Calculated properties

compound; space group; case; method; remark; top zone-centre optical mode [cm-1]
trigonal ordered Mg₀.₂₅Zn₀.₇₅Se₀.₅Te₀.₅; P3m1; -2.4% biaxial strain parallel to (0001); DFT-PBEsol; without LO-TO splitting; 316
monoclinic Cu₂HgTiSSe₃; Cm; -; SevenNet-l3i5+D3(BJ) (machine-learned potential); without LO-TO splitting; 411
rhombohedral ordered Mg₀.₇₅Zn₀.₂₅S; R-3m; -; r2SCAN+D4; without LO-TO splitting; 400
tetragonal NbPtSi₂; P4/nmm; -; HSE12s; without LO-TO splitting; 370